Q: What does hybrid DFT (HSE06) give for Bi incorporated on the La site (BiLa) in amorphous La$_{0.2}$Al$_{0.2}$O$_{0.6}$ (site-averaged) (remark: this method missed its lab check; a learned potential made the glass; often inside a band)?
A: The vertical level above valence band (charge +1 to +2) is -0.26 eV, the vertical level below conduction band (charge +1 to +2) is 5.55 eV, the vertical level above valence band (charge 0 to +1) is -0.20 eV and the vertical level below conduction band (charge 0 to +1) is 5.49 eV.

Q: What does r2SCAN+rVV10 give for amorphous SiO$_{2}$-CaO-Al$_{2}$O$_{3}$ (43.5 mol% CaO and 8.7 mol% Al$_{2}$O$_{3}$, balance SiO$_{2}$) (remark: a learned potential made the glass)?
A: The harmonic heat capacity (500 K) is 0.919 J/(g K) and the harmonic heat capacity (600 K) is 0.966 J/(g K).

Task: estimate the r2SCAN+rVV10 result for amorphous Ta$_{2}$O$_{5}$-Al$_{2}$O$_{3}$-BaO (24.3 mol% Al$_{2}$O$_{3}$ and 19.8 mol% BaO, balance Ta$_{2}$O$_{5}$) (remark: a learned potential made the glass).
Answer: density 6.48 g/cm³

Q: What does r2SCAN with HSE06's shift give for amorphous Si$_{0.6}$H$_{0.21}$C$_{0.19}$ (ρ = 2.053 g/cm³) (remark: a learned potential made the glass; this method failed a lab check: refractive index)?
A: The refractive index at 633 nm is 3.266.

Q: What does r2SCAN+rVV10 give for amorphous ZnO-Al$_{2}$O$_{3}$-SiO$_{2}$-SnO$_{2}$ (19.8 mol% SiO$_{2}$, 9.9 mol% Al$_{2}$O$_{3}$ and 7.7 mol% SnO$_{2}$, balance ZnO) (remark: a learned potential made the glass)?
A: The harmonic heat capacity (100 K) is 0.233 J/(g K), the harmonic heat capacity (150 K) is 0.343 J/(g K), the harmonic heat capacity (200 K) is 0.429 J/(g K), the harmonic heat capacity (250 K) is 0.496 J/(g K), the harmonic heat capacity (300 K) is 0.547 J/(g K) and the harmonic heat capacity (400 K) is 0.617 J/(g K).

Q: What does r2SCAN+rVV10 give for amorphous Ga$_{2}$O$_{3}$-doped SiO$_{2}$ (13.6 mol% Ga$_{2}$O$_{3}$) (remark: a learned potential made the glass)?
A: The harmonic heat capacity (100 K) is 0.251 J/(g K), the harmonic heat capacity (150 K) is 0.382 J/(g K), the harmonic heat capacity (200 K) is 0.490 J/(g K), the harmonic heat capacity (250 K) is 0.580 J/(g K), the harmonic heat capacity (300 K) is 0.656 J/(g K) and the harmonic heat capacity (400 K) is 0.769 J/(g K).

Q: What does r2SCAN+rVV10 give for amorphous Ta$_{2}$O$_{5}$-TiO$_{2}$-Bi$_{2}$O$_{3}$ (35.7 mol% Ta$_{2}$O$_{5}$ and 7.1 mol% Bi$_{2}$O$_{3}$, balance TiO$_{2}$) (remark: a learned potential made the glass)?
A: The density is 6.60 g/cm³.

Task: estimate the r2SCAN+rVV10 result for amorphous Hf$_{0.63}$Zr$_{0.37}$O$_{2}$ (remark: a learned potential made the glass; this method failed its lab check; its conductivities tend to be low).
Answer: Allen-Feldman thermal conductivity (100 K) 0.433 W/(m K), Allen-Feldman thermal conductivity (150 K) 0.611 W/(m K), Allen-Feldman thermal conductivity (200 K) 0.745 W/(m K), Allen-Feldman thermal conductivity (250 K) 0.841 W/(m K), Allen-Feldman thermal conductivity (400 K) 0.995 W/(m K) and Allen-Feldman thermal conductivity (500 K) 1.04 W/(m K)

Task: estimate the DFT (r2SCAN) result for amorphous In$_{2}$O$_{3}$-MgO-ZnO-SnO$_{2}$ (23.2 mol% MgO, 20.3 mol% ZnO and 11.6 mol% SnO$_{2}$, balance In$_{2}$O$_{3}$) (remark: a learned potential made the glass).
Answer: static dielectric constant 14.711

Task: estimate the r2SCAN+rVV10 result for amorphous Hf91Si9 oxide (remark: a learned potential made the glass; this method failed its lab check; its conductivities tend to be low).
Answer: Allen-Feldman thermal conductivity (600 K) 0.938 W/(m K)

Q: What does r2SCAN+rVV10 give for amorphous Si$_{0.79}$Al$_{0.21}$O$_{0.74}$N$_{0.77}$ (remark: a learned potential made the glass)?
A: The electronic dielectric constant is 3.25 and the static dielectric constant is 6.96.

Q: What does r2SCAN+rVV10 give for amorphous Nb50Zr50 oxide (remark: a learned potential made the glass; this method failed its lab check; its conductivities tend to be low)?
A: The Allen-Feldman thermal conductivity (600 K) is 1.04 W/(m K).

Task: estimate the r2SCAN+rVV10 result for amorphous B$_{2}$O$_{3}$-SiO$_{2}$ (39.9 mol% B$_{2}$O$_{3}$, balance SiO$_{2}$) (remark: a learned potential made the glass).
Answer: mean Born charge (B) 2.21 e, mean Born charge (O) -1.55 e and mean Born charge (Si) 3.26 e

Task: estimate the hybrid DFT (HSE06) result for an O interstitial ($\mathrm{O_{i}}$) in amorphous Te$_{0.3333}$O$_{0.6667}$ (site-averaged) (remark: this method missed its lab check; a learned potential made the glass).
Answer: vertical level above valence band (charge +1 to 0) 2.39 eV, vertical level below conduction band (charge +1 to 0) 1.53 eV, vertical level above valence band (charge 0 to -1) 3.75 eV, vertical level below conduction band (charge 0 to -1) 0.17 eV, vertical level above valence band (charge -1 to 0) 0.31 eV and vertical level below conduction band (charge -1 to 0) 3.62 eV

Task: estimate the hybrid DFT (HSE06) result for amorphous Si70Al20Ta10 oxide (remark: a learned potential made the glass).
Answer: computed gap with tail states 5.195 eV

Q: What does r2SCAN+rVV10 give for amorphous Te$_{50}$Ge$_{44}$Se$_{6}$ (remark: a learned potential made the glass)?
A: The density is 5.46 g/cm³.

Task: estimate the DFT (r2SCAN) result for amorphous Fe55Co22B13Mo10 (remark: a learned potential made the glass; this method failed its lab check).
Answer: vibrational thermal conductivity at 300 K 0.88 W/(m K)

Task: estimate the r2SCAN+rVV10 result for amorphous Ge22Sb22Te32Se24 (remark: a learned potential made the glass; this method failed its lab check; its conductivities tend to be low).
Answer: Allen-Feldman thermal conductivity (100 K) 0.138 W/(m K), Allen-Feldman thermal conductivity (150 K) 0.144 W/(m K), Allen-Feldman thermal conductivity (200 K) 0.147 W/(m K), Allen-Feldman thermal conductivity (250 K) 0.148 W/(m K), Allen-Feldman thermal conductivity (400 K) 0.149 W/(m K) and Allen-Feldman thermal conductivity (500 K) 0.150 W/(m K)

Q: What does r2SCAN+rVV10 give for amorphous Ge$_{45}$Se$_{38}$As$_{17}$ (remark: a learned potential made the glass)?
A: The density is 4.80 g/cm³.

Q: What does r2SCAN+rVV10 give for amorphous Te$_{39}$Ge$_{28}$Sb$_{27}$Se$_{6}$ (remark: a learned potential made the glass; this method failed its lab check; its conductivities tend to be low)?
A: The Allen-Feldman thermal conductivity (100 K) is 0.155 W/(m K), the Allen-Feldman thermal conductivity (150 K) is 0.161 W/(m K), the Allen-Feldman thermal conductivity (200 K) is 0.163 W/(m K), the Allen-Feldman thermal conductivity (250 K) is 0.164 W/(m K), the Allen-Feldman thermal conductivity (400 K) is 0.166 W/(m K) and the Allen-Feldman thermal conductivity (500 K) is 0.166 W/(m K).

Task: estimate the DFT (r2SCAN) result for amorphous Al$_{2}$O$_{3}$-HfO$_{2}$-ZrO$_{2}$-SiO$_{2}$ (23.4 mol% HfO$_{2}$, 23.4 mol% ZrO$_{2}$ and 7.3 mol% SiO$_{2}$, balance Al$_{2}$O$_{3}$) (remark: a learned potential made the glass).
Answer: static dielectric constant 12.068

Q: What does r2SCAN+rVV10 give for amorphous Li$_{2}$O/CaO-doped SiO$_{2}$ (11.1 mol% Li$_{2}$O and 6.7 mol% CaO) (remark: a learned potential made the glass)?
A: The electronic dielectric constant is 2.27 and the static dielectric constant is 5.28.

Q: What does r2SCAN+rVV10 give for amorphous Ge$_{40}$Te$_{36}$Se$_{24}$ (remark: a learned potential made the glass)?
A: The mean Born charge (Ge) is 2.32 e, the mean Born charge (Se) is -2.02 e and the mean Born charge (Te) is -1.21 e.

Q: What does r2SCAN+rVV10 give for amorphous Al$_{2}$O$_{3}$/SiO$_{2}$-doped HfO$_{2}$ (10.5 mol% Al$_{2}$O$_{3}$ and 7.7 mol% SiO$_{2}$) (remark: a learned potential made the glass)?
A: The harmonic heat capacity (100 K) is 0.123 J/(g K), the harmonic heat capacity (150 K) is 0.187 J/(g K), the harmonic heat capacity (200 K) is 0.239 J/(g K), the harmonic heat capacity (250 K) is 0.279 J/(g K), the harmonic heat capacity (300 K) is 0.310 J/(g K) and the harmonic heat capacity (400 K) is 0.350 J/(g K).